First-principles data

* ordered GaP0.5As0.5 [#166]: GFN1-xTB (tight binding) modulus of rigidity (Hill average) 30.58 GPa, polycrystalline Young's modulus (Hill) 80.64 GPa, elastic stiffness constant C11 114.2 GPa, elastic stiffness constant C12 53.02 GPa, elastic stiffness constant C13 56.69 GPa, elastic stiffness constant C33 106.3 GPa
* In2BPSb2 [I-4m2]: PBEsol modulus of rigidity (Hill average) 29.07 GPa, polycrystalline Young's modulus (Hill) 75.67 GPa, elastic stiffness constant C11 97.79 GPa, elastic stiffness constant C12 41.11 GPa, elastic stiffness constant C13 47.28 GPa, elastic stiffness constant C33 105.9 GPa
* Ga2InAs2Sb [I-4m2]: PBEsol modulus of rigidity (Hill average) 31.99 GPa, polycrystalline Young's modulus (Hill) 80.97 GPa, elastic stiffness constant C11 105.2 GPa, elastic stiffness constant C12 23.80 GPa, elastic stiffness constant C13 42.85 GPa, elastic stiffness constant C33 88.36 GPa
* TiNbWAl5 [#123]: PET-MAD-S 1.6 (machine-learned potential) modulus of rigidity (Hill average) 51.13 GPa, polycrystalline Young's modulus (Hill) 135.3 GPa, elastic stiffness constant C11 152.6 GPa, elastic stiffness constant C12 133.8 GPa, elastic stiffness constant C13 96.16 GPa, elastic stiffness constant C33 191.7 GPa